Simulation summary

At the DFT (r2SCAN) level, Mn$_{3}$Pd$_{2}$Au$_{4}$ [No. 2] shows a states at Fermi level with spin-orbit coupling of 0.32 per eV per atom.
According to DFT (r2SCAN), BaLa$_{2}$MgCo [No. 123] has a bulk modulus of 33 GPa.
According to DFT (r2SCAN), Ca$_{4}$IrAu [No. 15] has a reflectance (450 nm) of 46 %, a reflectance (550 nm) of 56 %, a reflectance (633 nm) of 58 % and a reflectance (650 nm) of 59 %.
At the r²SCAN+U level, Li$_{2}$Fe(CO$_{3}$)(PO$_{4}$) [No. 2] shows a mean Bader basin volume (Li) of 3.3 Å³, a mean Bader basin volume (Fe) of 7.7 Å³, a mean Bader basin volume (C) of 3.4 Å³, a mean Bader basin volume (P) of 2.7 Å³ and a mean Bader basin volume (O) of 15.4 Å³.
At the DFT (r2SCAN) level, Ag$_{7}$PbF$_{12}$ [No. 8] shows a mean Bader basin volume (Ag) of 17.9 Å³, a mean Bader basin volume (Pb) of 21.2 Å³ and a mean Bader basin volume (F) of 13.3 Å³.
At the DFT (r2SCAN) level, Na$_{3}$Y$_{3}$(BO$_{3}$)$_{4}$ [No. 186] shows a hole mass (in the ab plane) of 1.8 m_e and a hole mass (along c) of 4.0 m_e.
At the DFT (r2SCAN) level, BaLa4Al5 [P4/mmm] shows a states at the Fermi level per eV per atom of its element (Ba 5d) of 0.66, a states at the Fermi level per eV per atom of its element (La 5d) of 0.40, a states at the Fermi level per eV per atom of its element (La 4f) of 0.057 and a states at the Fermi level per eV per atom of its element (Al 3p) of 0.26.
According to r²SCAN+rVV10, Ba$_{6}$Bi$_{2}$AsN [No. 14] has a hydrostatic bulk modulus of 32.3 GPa.
According to r²SCAN with spin–orbit coupling, C6H4AgNO2 [P21/c] has a r2SCAN gap with the coupling of 2.32 eV.
According to DFT (r2SCAN), SrCr$_{2}$As$_{2}$ [No. 139] has a states at the Fermi level of 0.51 per eV per atom.
At the r²SCAN with spin–orbit coupling level, NbMnCo$_{4}$ [No. 216] shows a spin magnetisation of 1.45 T.
At the hybrid DFT (HSE06) level, LiBiMnCl6 [P-31c] shows a calculated least direct gap of 4.71 eV and a calculated band gap with spin-orbit coupling of 3.69 eV.